DFT results

CsTaO3 [Pbcm] | PBE0 | electronic permittivity: 2.75 | lowest optical vibration at Γ: 20 cm⁻¹ | highest vibration at Γ, with the longitudinal shift: 960 cm⁻¹
cerium monosulfide (CeS) [Fm-3m] | r2SCAN meta-GGA | formation energy: -2.35 eV per atom; vs measured: formation enthalpy = -459.4 kJ/mol (298 K)
Ta$_{2}$Sr$_{3}$O$_{8}$ [I4$_{1}$/a], temperature: 300 | Boltzmann equation in r2SCAN | mean width of the phonons, as a share of their frequency, in r2SCAN at 300 K: 3.1 % | share of the lattice thermal conductivity that is tunnelling between modes at 300 K by the Boltzmann equation in r2SCAN: 30.51 %
MgLiKSiS$_{4}$ [I-4] | r2SCAN+rVV10 | formation energy: -1.36 eV per atom